compound  system  functional  remark  E_seg,min (from a substitutional site in bulk MoSi₂, negative if bound) [eV]
substitutional Sb on Si sites at the (114)[11̄0] symmetric tilt grain boundary of C11b-MoSi₂  0.81 nm² per solute atom  DFT (PBEsol)  not checked against measurements  -1.00